| Formula | Symmetry | System | Method | Remark | Result |
|---|---|---|---|---|---|
| RbCO2 | Pbam | - | PBEsol0 | - | calculated width of the largest electronic gap close to EF 5.490 eV; calculated HOMO-LUMO gap 5.490 eV |
| F2OV | Imm2 | freestanding sheet, 3L | DFT (r2SCAN) | - | net magnetization 0.25 Bohr magnetons per atom |
| LaPt2Zn2 | P4/mmm | Vac_{La}[0] center, calculated in a cell of 30 atoms | hybrid DFT (HSE06) | - | density of states within about 0.4 eV of the Fermi energy 0.363 states/eV per atom |
| Rh6ScZr | P4/mmm | - | r2SCAN+SOC | - | density of states within about 0.4 eV of the Fermi energy 0.863 states/eV per atom |
| TaPd | P4/nmm | (100) surface, 9.8 Å film | r2SCAN+SOC | - | density of states within about 0.2 eV of the Fermi energy 0.956 states/eV per atom |
| Mg4Pt3 | R-3m | (0001) facet, d_slab = 7.1 Å | PET-OMAD-S (machine-learned potential) | - | surface energy γ 0.94 J m-2 |
| Rh5Zn | P4/mmm | (101) facet, d_slab = 7.8 Å | DFT (r2SCAN) | - | density of states within about 0.2 eV of the Fermi energy 1.337 states/eV per atom |
| L12 Au3Cu | - | Rh_{Au} center, substitution level 1/24 | optB86b-vdW | - | density of states within about 0.4 eV of the Fermi energy 0.303 states/eV per atom |
| Nb2Pt3S6Se4 | P3m1 | neutral S vacancy (site 3 of 6), 45-atom cell | rVV10 | - | density of states within about 0.4 eV of the Fermi energy 0.427 states/eV per atom |
| K2NiF4-type Ca2SiO4 | I4/mmm | Sb substituting for Ca, 1 in 10 | DFT (r2SCAN) | - | calculated width of the largest electronic gap close to EF 3.164 eV; calculated HOMO-LUMO gap 0.000 eV |
| Cd3S2Te2Zn | P3m1 | (11-20) facet, d_slab = 10.7 Å | hybrid DFT (HSE06) | - | CBM depth below vacuum 3.78 eV |
| Al8Cu4U | I4/mmm | Fe_{Cu} center, substitution level 1/8 | TM | - | density of states within about 0.4 eV of the Fermi energy 0.500 states/eV per atom; spin polarization near EF 37.95 %; total magnetic moment per cell 5.026 Bohr magnetons; highest spin moment of any atom 2.329 Bohr magnetons |
| Al3MoTi4 | I4/mmm | - | DFT (r2SCAN) | doubtful: the average over energy may be far from the value at the Fermi level itself, and can even change the other way | density of states within about 0.4 eV of the Fermi energy 0.756 states/eV per atom |
| V2Mo13 | P-1 | (001) surface, 12.7 Å film | r2SCAN+SOC | - | density of states within about 0.2 eV of the Fermi energy 0.720 states/eV per atom |
| CdSiP2 | I-42d | Ti substituting for Cd, 1 in 10 | mBJ | - | total magnetic moment per cell 2 Bohr magnetons; highest spin moment of any atom 1.382 Bohr magnetons |
| HgBi2 | P-3m1 | (10-10) surface, 7.8 Å film | DFT (r2SCAN) | doubtful | density of states within about 0.2 eV of the Fermi energy 0.475 states/eV per atom |